Computed values

crystal	space group	system	functional	remark	result
single Mo-for-Co substitution 4.1 Å under the mixed Al–Co termination of CoAl(110)	-	-	r2SCAN+rVV10 on rescaled rev-vdW-DF2 geometries	the same calculation in rev-vdW-DF2 missed its lab check on pure metals; the slab may have a lower magnetic state	E_f(Mo_Co) vs. solid Mo and FM bulk Co 2.53 eV
diamond (carbon)	-	point defect K_i	HSE06	the carriers may be the host's own; a lower state may be missing; not converged with the cell's size; the host's gap may be too narrow; this method missed its lab check	(1+/0) thermodynamic transition level above the valence band edge 2.70 eV; (1+/0) thermodynamic transition level below the conduction band edge 2.60 eV
IGZO (InGaZnO4)	No. 10	Sn_Ga–Zn_Ga, Ga and Zn ordered in rows, charge 0, atom: Zn with 5 O at 1.97 to 2.38 Å, part of the defect	HSE06 ΔSCF on r2SCAN geometries	such values missed their lab check, which had only other elements	binding-energy shift of the Zn 2p photoemission peak from its position in the defect-free material -0.05 eV
diamond-cubic Ge	Fd-3m	Nb on Ge's site, net spin 1 μB at charge 0 and 2 μB at charge -1	DD-r2SCAN + one-dimensional multiphonon theory with HSE06 coupling	other routes probably dominate; such values missed their lab check badly, and real capture can be far faster	direct multiphonon hole capture cross-section at room temperature, charge state -1 8.1e-19 cm²
clean (110) surface of tungsten	-	O atom (in C8H8O2Ru; bonded to C, and to W of the surface; one of 2 alike) of reacted tricarbonyl(1,3-cyclohexadiene)ruthenium (split into C8H8O2Ru (on W) and CO (on W)), surface coverage 0.88 nm⁻²	RPBE ΔSCF on r2SCAN+rVV10 geometries	its lab check passed, but had no case like this; other products may be lower	O 1s binding energy (referenced to the Fermi level, calibrated to one measured line) 530.75 eV
surface-bound Al(CH3CH(CH2)CH3)F2 on the (110) facet of gamma-phase TiAl terminated by aluminum atoms	-	-	optB88-vdW//rev-vdW-DF2	the same calculation in rev-vdW-DF2 missed its lab check on binding energies	harmonic free energy of adsorption at 10 Pa and 200 °C -0.71 eV; harmonic free energy of adsorption at 10 Pa and 300 °C -0.43 eV; harmonic free energy of adsorption at 10 Pa and 400 °C -0.15 eV
Al(CH3CH(CH2)CH3)2* + RhCl(CO)2* → Al(CH3CH(CH2)CH3)2Cl* + Rh(CO)2* on the Al/Rh-terminated RhAl(110) surface	-	-	rev-vdW-DF2	-	TS Rh···Cl distance (bond cleavage) 3.75 angstrom; transition-state Al–Cl distance for the bond being formed 3.83 angstrom; transition-state imaginary-mode wavenumber with immobile slab atoms, sign dropped 77 cm-1; total net Bader charge of the adsorbed species in the TS geometry -0.75 e; ZPE correction to E_a,fwd -0.02 eV
the reaction CH3C(CH)CH2* → CH3CCH2* + CH* on N/Ti-terminated TiN(100)	-	-	harmonic transition-state theory on optB88-vdW//rev-vdW-DF2	the same calculation in rev-vdW-DF2 missed its lab check on barriers	200 °C forward rate constant, log10(k/s⁻¹) -5.8; 300 °C forward rate constant, log10(k/s⁻¹) -2.6; 400 °C forward rate constant, log10(k/s⁻¹) -0.4; log10 of the reverse rate constant in s⁻¹ at 300 °C, per site at unit coverages 6.9
bare (101) surface of anatase TiO2	-	O atom (bonded to H and C; donating an H bond to O) of intact adsorbed HCOOH, surface coverage 0.86 nm⁻²	r2SCAN on r2SCAN+rVV10 geometries	-	ground-state Bader charge of O -1.23 e; Bader charge of O with the core hole (hole charge included) -0.71 e; adsorbate's uptake of Bader electrons in response to core ionisation (overstates the charge transfer) 0.18
*Mo(NH)F4 → *Mo(HF)NF3 on β-Mo2N(001) (Mo/N termination)	-	-	RPBE//rev-vdW-DF2	this method puts whole depositions too far uphill	reaction energy with each species adsorbed separately 1.00 eV
short-circuited W(110)/ZrO2(001)/W(110) capacitor with a polar Pca2_1 film	-	t = 4 cation planes, W (bcc) strained to film, abrupt, single-domain, P relative to Fm-3m fluorite	r2SCAN+rVV10	not checked against measurements; rough, as the film has no bulk-like middle	polarisation along the film normal at mid-thickness as a proportion of its bulk value 108 %
reaction Mo(CH2CHCH2)Cp(CO)2* → Mo(CH2CHCH2)Cp(CO)* + CO* on Mo(110) precovered with 4.6 O per nm²	-	periodic surface cell of 1.75 square nanometres	harmonic transition-state theory on rev-vdW-DF2	this method missed its lab check on clean surfaces' barriers; may be too fast, as any rise to the separated fragments isn't counted	200 °C forward rate constant, log10(k/s⁻¹) 10.6; 300 °C forward rate constant, log10(k/s⁻¹) 11.0; 400 °C forward rate constant, log10(k/s⁻¹) 11.3; log10(reaction probability per collision from the gas) at 300 °C, site blocking by the layer ignored 0.0
interstitial F in amorphous In-Ga-Zn oxide (In:Ga:Zn = 1:2:1)	-	at a site where it rests at charge -1 as a fluoride ion, with F bonded to Ga at 2.10 Å, In at 2.23 Å, In at 2.26 Å, Fermi level at the conduction band minimum, against ½F2	DD-PBE0	a learned potential made the glass; not checked against measurements; one site in one model	formation energy in charge state -1 -3.59 eV
silicon-I	-	point defect Re_Si, most stable geometry for each charge state	DD-r2SCAN	-	lowest eigenvalue of the elastic dipole tensor in charge state 0 (positive for lattice expansion) 0.7 eV; middle principal value of the elastic dipole tensor P_ij at q = 0 (positive = expands the crystal) 0.7 eV; largest principal value of the elastic dipole tensor in charge state 0 (positive for lattice expansion) 2.2 eV
wurtzite AlN with Ga on 8.33% of the cation sites	-	stress-free, one quasi-random Al44Ga4N48 cell, uniform polarization reversal through the layered hexagonal structure	LDA	-	switched charge density along c divided by two (P_s) 136.5 μC cm⁻²
H-covered GaN(0001) with a 2×2 N-adatom reconstruction	-	neutral Be atom on Ga's site, 1.05 nm² simulation cell	r2SCAN+rVV10	includes a rearrangement of the surface; the polar slab has an unscreened field	Bader charge of the Be atom (in the top atomic layer (a site that bears an adatom)) 1.73 e; Bader charge of the Be atom (in the third atomic layer) 1.73 e